Simulation summary

Crystal  System  Functional  Remark  Result
lone Mg atom on a substrate-free pristine GaS single layer  at the saddle point for penetration through the sheet  r²SCAN+rVV10  the highest hop lies on one face, not in the crossing  out-of-plane distance from the centre plane of the sheet 3.05 angstrom
single Pd atom on suspended 1H-MoS2 monolayer with a nearest opposite-face pair of S vacancies at 4% biaxial tension  where the atom settles on the sheet  r²SCAN+rVV10  this method missed its lab check  out-of-plane distance from the centre plane of the sheet 1.89 angstrom
one Y atom on free-standing monolayer 1T-PtS2 with two S vacancies, one in each face and as close as they can be  at its deepest site  r²SCAN+rVV10  a lower state that displaces an atom of the sheet isn't counted  out-of-plane distance from the centre plane of the sheet 1.68 angstrom; Bader partial charge of yttrium 1.93 e; Hirshfeld moment on Y 0.00 μB; total magnetic moment 1 μB; r_min(Y–Pt) 2.53 angstrom; r_min(Y–S) 2.64 angstrom